r2SCAN+rVV10 shifted to the HSE06 gap predicts that Pb2IrBr8 [P-1] has a refractive index in the long-wavelength limit of 3.57, a high-frequency dielectric constant of 12.7, a n at 589 nm of 1.81, an optical anisotropy Δn in the long-wavelength limit of 2.124, a birefringence Δn at 589 nm of 1.044 and an optical absorption edge at 1 μm⁻¹ (direct transitions only) of 0.74 eV. r²SCAN predicts that ZrCuGeSb [P4/nmm] has an occupation n_4p per Ge atom of 2.7, a centroid of the occupied Ge 4p PDOS (EF = 0) of -3.27 eV, an occupation n_5s per Sb atom of 1.5, a centroid of the occupied Sb 5s PDOS (EF = 0) of -10.44 eV, an occupation n_5p per Sb atom of 3.8 and a centroid of the occupied Sb 5p PDOS (EF = 0) of -3.80 eV. r2SCAN+U gives CaNi2(P2O7)2 [P1] a main component Vzz of the EFG tensor at Ca of 5.16 ×10²¹ V/m², an asymmetry parameter η of the Ca EFG tensor of 0.38, an absolute value of the nuclear quadrupole coupling constant of calcium of 5.09 MHz and a position of the highest-frequency peak in the calcium NQR spectrum of 1.08 MHz. r2SCAN+rVV10 gives CsNbOBr₄ [C2] a mean Cs Bader volume of 35.7 Å3, a mean Nb Bader volume of 11.4 Å3, a mean O Bader volume of 15.4 Å3 and a mean Br Bader volume of 35.9 Å3.